Calculated properties

When bulk ferroelectric Hf0.5Zr0.5O2 (Pca2_1) (ordered alloy, at -1% biaxial strain in its (111) plane) is calculated with HSE06 on r²SCAN+rVV10 geometries (remark: not checked against measurements), the calculated VBM–CBM gap is 5.8 eV.
We ran DD-r²SCAN on Tc replacing Hf in m-HfO2 (net spin 3 μB at charge 0 and 2 μB at charge -1) and found that its mass-weighted lattice relaxation ΔQ between the 0 and -1 charge states is 1.45 amu^½ Å and its largest shift in atomic position between the relaxed 0 and -1 charge states is 0.13 Å.
We ran a collision-limit estimate on ωB97M(2)//PBE0-D3(BJ) on the gas-phase reaction Sn(NH2)(NMe2)3 → Sn(NH2)(NMe2)2 + NMe2 (remark: not checked against measurements) and found that its maximum possible log10 k∞ at 200 °C, k∞ in s⁻¹ is -7.0, its maximum possible log10 k∞ at 300 °C, k∞ in s⁻¹ is -2.3 and its maximum possible log10 k∞ at 400 °C, k∞ in s⁻¹ is 1.1.
We ran ωB97M-V//PBE0-D3(BJ) on the gas-phase reaction BiEt → Bi + Et (remark: not checked against measurements) and found that its DH_298 (bond dissociation enthalpy) is 151.6 kJ/mol, its reaction free energy at 298 K and 1 bar is 114 kJ/mol, its reaction free energy at 500 K and 1 bar is 88 kJ/mol and its reaction free energy at 700 K and 1 bar is 62 kJ/mol.
When Si replacing N in GaN (net spin 0 μB at charge +5 and 1 μB at charge +4) is calculated with r²SCAN (remark: it has rearranged away from the named sites; one charge is never the lowest (negative U); the same atoms are lower as another defect; an unsure charge correction; such values missed their lab check), the Franck–Condon shift dFC in charge state +5, from the geometry of charge state +4 is 0.62 eV, the Huang-Rhys parameter for charge state +5, from the relaxed geometry of charge state +4 is 31, the energy of the effective phonon mode at charge +5, 1D configuration coordinate for the +5/+4 transition is 16 meV, the Franck–Condon shift dFC in charge state +4, from the geometry of charge state +5 is 1.01 eV, the Huang-Rhys parameter for charge state +4, from the relaxed geometry of charge state +5 is 44 and the energy of the effective phonon mode at charge +4, 1D configuration coordinate for the +5/+4 transition is 20 meV.
When an N atom (in C8H14HfNO; bonded to 2 C and Hf) of the adsorbed product of the step O-Hf(C5H5)(NMe2)2* + MeOH → O-Hf(C5H5)(NMe2)(OMe)* + HNMe2 (earlier: HfCp(NMe2)3 binds at O-H and loses NMe2 as HNMe2) on (101) surface of α-cristobalite SiO2 with a single-silanol density of 4.9 nm⁻² (coverage 0.61 per nm²) is calculated with PBEsol ΔSCF on r²SCAN+rVV10 geometries (remark: its lab check passed, but had no case like this; the product may have lower forms), the N 1s XPS binding energy referred to the vacuum level of the surface before adsorption and calibrated to a single measured peak is 403.36 eV.
We ran HISS on near-interfacial V_O in an amorphous Al2O3/In3GaZn2O8 bilayer, both layers amorphous (5.2 Å into the amorphous In3GaZn2O8 from interface 2, at a site bonded to 2 In + 2 Zn) (remark: one site in one model; the glass itself may hold the carrier; a lower structure may be missing; the same calculation in HSE06 missed its lab check) and found that its +2/0 trap level above the valence band edge of amorphous In3GaZn2O8 is 3.02 eV.
When interfacial Ni in the Mo(110)/Si3N4(0001) coincidence interface (beta polymorph of Si3N4) (most stable site, one solute atom per 1.05 nm², matched at 15:2 surface cells, rotated by 19.5°, Si3N4 strained by 3.6% and 1.5%) is calculated with r²SCAN (remark: an idealized interface, with no sites tried inside the Si3N4), the shortest Ni-Si distance from the solute is 2.27 Å, the shortest Ni-Mo distance from the solute is 2.50 Å, the QTAIM charge of the Ni solute is -0.68 e and the V_Voronoi of the Ni solute is 14.8 Å3.